Calculated properties

orthorhombic (Pca2_1) ZrO2(001) ferroelectric capacitor with W(110) electrodes at zero bias, 6 cation planes thick, bcc W strained to fit the film, abrupt single-domain model, polarization counted from cubic fluorite, at the interface that the polarization points toward by r²SCAN+rVV10 (remark: not checked against measurements) => number of contacts from film O to electrode W, normalized by interface area 8.8 per nm², shortest O(film)–W(electrode) distance 2.01 Å, mean separation of film O and electrode W atoms in contact across the interface 2.08 Å, number of contacts from film Zr to electrode W, normalized by interface area 28.8 per nm², shortest Zr(film)–W(electrode) distance 2.84 Å, mean separation of film Zr and electrode W atoms in contact across the interface 3.26 Å
a shorted capacitor of polar (Pca21) ZrO2 (001) between N-ended WN(0001) electrodes, 8 cation planes thick, NiAs-type WN strained to fit the film, abrupt single-domain model, polarization counted from cubic fluorite, at the interface that the polarization points toward by r²SCAN+rVV10 (remark: not checked against measurements; the electrode is strained by up to 6.8%; an electrode reconstructed; the film reconstructed here) => number of contacts from film O to electrode W, normalized by interface area 3.8 per nm², shortest O(film)–W(electrode) distance 2.07 Å, mean separation of film O and electrode W atoms in contact across the interface 2.07 Å, number of contacts from film Zr to electrode N, normalized by interface area 15.0 per nm², shortest Zr(film)–N(electrode) distance 2.22 Å, mean separation of film Zr and electrode N atoms in contact across the interface 2.29 Å
orthorhombic (Pca2_1) Hf0.5Zr0.5O2(001) ferroelectric capacitor with W(110) electrodes at zero bias, 8 cation planes thick, ordered alloy, bcc W strained to fit the film, single domain, polarization counted from cubic fluorite, with Si in place of all the outermost cations at its top interface, polarized toward the top interface, at the interface that the polarization points toward by r²SCAN+rVV10 (remark: not checked against measurements; the film reconstructed here) => number of contacts from film O to electrode W, normalized by interface area 15.1 per nm², shortest O(film)–W(electrode) distance 2.03 Å, mean separation of film O and electrode W atoms in contact across the interface 2.18 Å, number of contacts from film Si to electrode W, normalized by interface area 16.4 per nm², shortest Si(film)–W(electrode) distance 2.43 Å, mean separation of film Si and electrode W atoms in contact across the interface 2.76 Å